Simulation summary

formula	system	functional	remark	share of the conduction band edge on Mo [%]	spin splitting of the conduction band edge (minority minus majority) [eV]
α-Ga2O3 (R-3c) with Mo on 3.12% of the Ga sites (1.3×10²¹ cm⁻³)	periodic array of neutral dopants, at the undoped r2SCAN lattice, no spin-orbit coupling	HSE06 on r²SCAN geometries	not checked against measurements	0.5	0.022